Simulation summary

Q: What does ωB97M-V/C-PCM//B3LYP-D4 give for the aqueous oxidation of the Si-Si bond of SiH(OH)-SiH2 in the ring SiH(OH)(SiH2)3 (a cluster model of amorphous silicon) by H2O2 (stepwise oxidation mechanism, 3 additional explicit waters, etchant concentration 1 mol/L) (remark: this method missed its lab check)?
A: The Gibbs energy of activation at 25 °C taken as the largest increase from the reactants or any preceding minimum is 85.9 kJ mol⁻¹ and the log10 of the pseudo-first-order Eyring rate constant per bond in s⁻¹ at 25 °C and 1 mol/L etchant is -2.2.

Task: estimate the ωB97M-V/C-PCM//B3LYP-D4 result for the aqueous cleavage of the Hf-O bond of Hf(OH)3-OTi(OH)3 (a cluster model of doped or mixed HfO2) by HCl (3 further explicit waters, etchant at 1 mol/L, its parts already together, an alternative to the lowest path found, a path on which the metal first binds the new group) (remark: this method missed its lab check; the metal has fewer neighbors than in many solids, so may react far more easily than its film; the metal may hold too few waters; ωB97M-V's barriers on metals are below measured ones; forms with a further bridge, which can be much lower, were left out).
Answer: Gibbs energy of activation at 25 °C taken as the largest increase from the reactants or any preceding minimum 63.6 kJ mol⁻¹

Task: estimate the ωB97M-V/SMD//B3LYP-D4 result for the oxidation by aqueous H2O2 of the Si–Si bond in silicon modeled as a Si(OH)3–SiH2SiH3 cluster (stepwise oxidation mechanism, 3 additional explicit waters, etchant concentration 1 mol/L) (remark: this method missed its lab check).
Answer: Gibbs energy of activation at 25 °C taken as the largest increase from the reactants or any preceding minimum 107.4 kJ mol⁻¹, log10 of the pseudo-first-order Eyring rate constant per bond in s⁻¹ at 25 °C and 1 mol/L etchant -6.0 and log10 of the dilute-limit bimolecular TST rate constant per bond in M⁻¹ s⁻¹ at 25 °C -6.0

Q: What does r²SCAN-D4/SMD//B3LYP-D4 give for Si–N bond cleavage in the silicon nitride cluster model Si(OH)3-NHSi(OH)3 by HF with HCl in aqueous solution (3 additional explicit water molecules, 1 M preassociated etchant, associative pathway) (remark: this method missed its lab check; ωB97M-V's Si-N barriers are far below those from measured etch rates)?
A: The Gibbs energy of activation at 25 °C taken as the largest increase from the reactants or any preceding minimum is 10.0 kJ mol⁻¹ and the log10 of the Eyring rate constant per bond (s⁻¹) at 25 °C and 1 M preassociated etchant is 11.0.

Task: estimate the ωB97M-V/C-PCM//B3LYP-D4 result for the aqueous-phase attack of the OH⁻ ion that cleaves the Si–N bond of SiF3-NHSiH3 (a cluster representing silicon nitride) (with 6 extra explicit solvent waters and 1 molar etchant, a second alternative (associative) to the lowest-lying pathway found) (remark: this method missed its lab check; ωB97M-V's Si-N barriers are far below those from measured etch rates).
Answer: Gibbs energy of activation at 25 °C taken as the largest increase from the reactants or any preceding minimum 74.2 kJ mol⁻¹

Q: What does ωB97M-V/SMD//B3LYP-D4 give for the HF-assisted H2O2 oxidation of the Si-Si bond of the Si model cluster SiH2F-SiH3 in aqueous solution (3 more explicit waters, c(etchant) = 1 mol/L, etchant preassembled, oxidation in one step) (remark: this method missed its lab check)?
A: The Gibbs energy of activation at 25 °C taken as the largest increase from the reactants or any preceding minimum is 76.5 kJ mol⁻¹ and the log10 of the Eyring rate constant per bond (s⁻¹) at 25 °C and 1 M preassociated etchant is -0.6.

Q: What does ωB97M-V/SMD//B3LYP-D4 give for the wet chemical oxidation of the Ge-Si bond in SiGe (cluster model Ge(SiH3)(OH)2-SiH3) by aqueous H2O2 (explicit solvation by 6 extra H2O, etchant conc. 1 M, nonconcerted oxidation, alternate mechanism to the lowest found) (remark: this method missed its lab check; rough, as a constrained structure stands in for a saddle; ωB97M-V's barriers for Ge and SiGe are far above those from measured etch rates)?
A: The Gibbs energy of activation at 25 °C taken as the largest increase from the reactants or any preceding minimum is 82.3 kJ mol⁻¹.

Q: What does r²SCAN-D4/SMD//B3LYP-D4 give for the aqueous cleavage of the Ge-Ge bond of Ge(OH)3-GeH3 (a cluster model of germanium) by water (helped by H3PO4) (3 further explicit waters, etchant at 1 mol/L, an alternative to the lowest path found, associative path) (remark: this method missed its lab check; ωB97M-V's barriers for Ge and SiGe are far above those from measured etch rates)?
A: The Gibbs energy of activation at 25 °C taken as the largest increase from the reactants or any preceding minimum is 157.6 kJ mol⁻¹.

Task: estimate the DLPNO-CCSD(T)/CBS//B3LYP-D4 plus ωB97M-V/SMD solvation result for the Ge–Si oxidation reaction between HO2⁻ and the Ge(SiH3)(OH)2–SiH3 molecular cluster model of SiGe in aqueous solution (1 further explicit water, etchant at 1 mol/L, a second alternative to the lowest path found, multistep oxidation) (remark: this method missed its lab check; rough, as a constrained structure stands in for a saddle; with so few waters the barrier may be far off; ωB97M-V's barriers for Ge and SiGe are far above those from measured etch rates).
Answer: Gibbs energy of activation at 25 °C taken as the largest increase from the reactants or any preceding minimum 32.5 kJ mol⁻¹

Q: What does r²SCAN-D4/SMD//B3LYP-D4 give for NH4⁺-assisted cleavage by F⁻ of the Si–O bond in a SiF3-OSiH3 cluster representing SiO2 in water (3 additional explicit water molecules, 1 M preassociated etchant, associative pathway) (remark: this method missed its lab check)?
A: The Gibbs energy of activation at 25 °C taken as the largest increase from the reactants or any preceding minimum is 24.9 kJ mol⁻¹ and the log10 of the Eyring rate constant per bond (s⁻¹) at 25 °C and 1 M preassociated etchant is 8.4.

Q: What does ωB97M-V/C-PCM//B3LYP-D4 give for the aqueous cleavage of the Si-Si bond of Si(OH)-Si at a corner of a ten-atom cage cut from silicon and capped with H, as on a (111) face (a cluster model of silicon) by water (helped by NH3) (3 further explicit waters, etchant at 1 mol/L, direct path with no adduct) (remark: this method missed its lab check)?
A: The Gibbs energy of activation at 25 °C taken as the largest increase from the reactants or any preceding minimum is 59.4 kJ mol⁻¹ and the log10 of the pseudo-first-order Eyring rate constant per bond in s⁻¹ at 25 °C and 1 mol/L etchant is 2.4.

Q: What does PBE0-D3(BJ)/SMD//B3LYP-D4 give for the reaction in which OH⁻, accompanied by N(CH3)4⁺, splits the Si–N bond of the silicon nitride model fragment Si(NH2)F2-NHSiH3 in an aqueous medium (3 additional explicit water molecules, 1 M preassociated etchant, alternative associative pathway, not the lowest path found) (remark: this method missed its lab check; ωB97M-V's Si-N barriers are far below those from measured etch rates)?
A: The Gibbs energy of activation at 25 °C taken as the largest increase from the reactants or any preceding minimum is 49.0 kJ mol⁻¹.

Q: What does PBE0-D3(BJ)/SMD//B3LYP-D4 give for the aqueous cleavage of the Si-Si bond of SiF3-SiH2CH3 (a cluster model of carbon-doped silicon) by HF (3 further explicit waters, etchant at 1 mol/L, associative path) (remark: this method missed its lab check)?
A: The Gibbs energy of activation at 25 °C taken as the largest increase from the reactants or any preceding minimum is 122.9 kJ mol⁻¹ and the log10 of the pseudo-first-order Eyring rate constant per bond in s⁻¹ at 25 °C and 1 mol/L etchant is -8.7.

Q: What does PBE0-D3(BJ)/SMD//B3LYP-D4 give for the aqueous cleavage of the Si-N bond of Si(OSiH3)3-NHSiH3 (a cluster model of silicon oxynitride) by H2PO4⁻ (3 further explicit waters, etchant at 1 mol/L, associative path) (remark: this method missed its lab check; ωB97M-V's Si-N barriers are far below those from measured etch rates)?
A: The Gibbs energy of activation at 25 °C taken as the largest increase from the reactants or any preceding minimum is 59.0 kJ mol⁻¹ and the log10 of the pseudo-first-order Eyring rate constant per bond in s⁻¹ at 25 °C and 1 mol/L etchant is 2.5.

Q: What does ωB97M-V/C-PCM//B3LYP-D4 give for the hydrolytic Si-O bond cleavage in Si(SiH3)3-OH, representing silicon, by water in water (3 further explicit waters, in pure water, a second alternative to the lowest path found, associative path) (remark: this method missed its lab check)?
A: The Gibbs energy of activation at 25 °C taken as the largest increase from the reactants or any preceding minimum is 110.9 kJ mol⁻¹.

Task: estimate the LC-ωPBE-D3(BJ)/SMD//B3LYP-D4 result for the aqueous oxidation of the Si-H bond of Si(OSiH3)2(SiH3)-H (a cluster model of silicon's native oxide) by H2SO5 (3 additional explicit water molecules, 1 M preassociated etchant, stepwise oxidation) (remark: this method missed its lab check).
Answer: Gibbs energy of activation at 25 °C taken as the largest increase from the reactants or any preceding minimum 129.1 kJ mol⁻¹ and log10 of the Eyring rate constant per bond (s⁻¹) at 25 °C and 1 M preassociated etchant -9.8

Task: estimate the ωB97M-V/C-PCM//B3LYP-D4 result for the aqueous cleavage of the Si-N bond of Si(SiH3)(NH2)2-NHSiH3 (a cluster model of silicon-rich nitride) by HF with H3O⁺ (3 additional explicit water molecules, 1 M preassociated etchant, alternative associative pathway, not the lowest path found) (remark: this method missed its lab check; rough, as a constrained structure stands in for a saddle; ωB97M-V's Si-N barriers are far below those from measured etch rates).
Answer: Gibbs energy of activation at 25 °C taken as the largest increase from the reactants or any preceding minimum 52.3 kJ mol⁻¹

Q: What does PBE0-D3(BJ)/SMD//B3LYP-D4 give for the aqueous oxidation of the Si-Si bond of Si(OH)3-SiH2CH3 (a cluster model of carbon-doped silicon) by H2O2 (stepwise oxidation mechanism, 3 additional explicit waters, etchant concentration 1 mol/L) (remark: this method missed its lab check)?
A: The Gibbs energy of activation at 25 °C taken as the largest increase from the reactants or any preceding minimum is 91.0 kJ mol⁻¹ and the log10 of the pseudo-first-order Eyring rate constant per bond in s⁻¹ at 25 °C and 1 mol/L etchant is -3.1.

Task: estimate the r²SCAN-D4/SMD//B3LYP-D4 result for the aqueous cleavage of the Si-C bond of Si(OH)3-CH3 (a cluster model of a low-k organosilicate) by acid hydrolysis with H3O⁺ (6 further explicit waters, etchant at 1 mol/L, dissociative path) (remark: this method missed its lab check; probably too high, as the hydronium must stay beside the bond).
Answer: Gibbs energy of activation at 25 °C taken as the largest increase from the reactants or any preceding minimum 155.2 kJ mol⁻¹ and log10 of the pseudo-first-order Eyring rate constant per bond in s⁻¹ at 25 °C and 1 mol/L etchant -14.4

Q: What does ωB97M-V/C-PCM//B3LYP-D4 give for the aqueous-phase reaction of HF plus HCl with the low-k SiCOH model cluster Si(CH3)2(OH)–OSiH3 that breaks the Si–O bond (3 additional explicit water molecules, 1 M preassociated etchant, alternative associative pathway, not the lowest path found) (remark: this method missed its lab check)?
A: The Gibbs energy of activation at 25 °C taken as the largest increase from the reactants or any preceding minimum is 64.2 kJ mol⁻¹.

Task: estimate the ωB97M-V/C-PCM//B3LYP-D4 result for the aqueous cleavage of the Ge-Ge bond of GeH3-GeH3 (a cluster model of germanium) by HF2⁻ with NH4⁺ (3 further explicit waters, etchant at 1 mol/L, its parts already together, an alternative to the lowest path found, direct path with no adduct) (remark: this method missed its lab check; rough, as a constrained structure stands in for a saddle; ωB97M-V's barriers for Ge and SiGe are far above those from measured etch rates).
Answer: Gibbs energy of activation at 25 °C taken as the largest increase from the reactants or any preceding minimum 159.3 kJ mol⁻¹

Q: What does r²SCAN-D4/SMD//B3LYP-D4 give for the aqueous oxidation of the Si-H bond of SiH(SiH3)(OH)-H (a cluster model of silicon) by peracetic acid (3 further explicit waters, etchant at 1 mol/L, an alternative to the lowest path found, one-step oxidation) (remark: this method missed its lab check)?
A: The Gibbs energy of activation at 25 °C taken as the largest increase from the reactants or any preceding minimum is 66.3 kJ mol⁻¹.

Q: What does r²SCAN-D4/SMD//B3LYP-D4 give for the aqueous GaCl2(H2O)-SbH2 + H3PO4 reaction (Ga–Sb cleavage, GaSb cluster model) (3 additional explicit waters, etchant concentration 1 mol/L, via initial coordination of the entering group to the metal) (remark: this method missed its lab check; the metal has fewer neighbors than in many solids, so may react far more easily than its film; the metal may hold too few waters; ωB97M-V's barriers on metals are below measured ones)?
A: The Gibbs energy of activation at 25 °C taken as the largest increase from the reactants or any preceding minimum is 78.9 kJ mol⁻¹ and the log10 of the pseudo-first-order Eyring rate constant per bond in s⁻¹ at 25 °C and 1 mol/L etchant is -1.0.

Task: estimate the DLPNO-CCSD(T)/CBS//B3LYP-D4 plus ωB97M-V/SMD solvation result for Si–C bond oxidation by H2O2 in aqueous solution for the Si(OH)2F-CH3 cluster model of low-k organosilicate glass (stepwise oxidation mechanism, 3 additional explicit waters, etchant concentration 1 mol/L) (remark: this method missed its lab check).
Answer: Gibbs energy of activation at 25 °C taken as the largest increase from the reactants or any preceding minimum 158.8 kJ mol⁻¹ and log10 of the pseudo-first-order Eyring rate constant per bond in s⁻¹ at 25 °C and 1 mol/L etchant -15.0